Task: estimate the r2SCAN+D3(BJ) result for C₇H₁₆F₃NO₃S (P1̄, #2) (at 1 GPa).
Answer: calculated energy band gap 6.93 eV

Q: What does PBEsol+DMFT give for CoPtZrSi2 (F222)?
A: The calculated energy band gap is 0.00 eV.

Experiment gives Hg0.25Cd0.75Te (alloy, F-43m) an optical gap of 1.03 eV (film, electrodeposited, annealed at 300 C, optical absorption).
Task: estimate the LDA result for ordered Hg₀.₂₅Cd₀.₇₅Te (R3m, #160) (remark: doubtful: the result may owe much to the strain of another method's geometry).
Answer: calculated energy band gap 0.00 eV

Q: What does PBEsol give for Co₂B₃ (P6₃/mmc, #194)?
A: The calculated energy band gap is 0.00 eV.

Q: What does HSE06 give for Ni₂SbPO₈ (Imm2, #44) (remark: doubtful)?
A: The calculated energy band gap is 1.29 eV.

Task: estimate the evGW0@r2SCAN result for Ag2ZnSiSSe3 (Cm) (+1.2% biaxial strain in the (001) plane).
Answer: calculated energy band gap 1.87 eV

Task: estimate the BLYP+SOC result for Hf4FeIr3 (I4/mmm).
Answer: calculated energy band gap 0.00 eV

Q: What does PBEsol+DMFT give for Co₂NiAg₃ (P3m1, #156) ((0001) in-plane biaxial strain of +2%)?
A: The calculated energy band gap is 0.00 eV.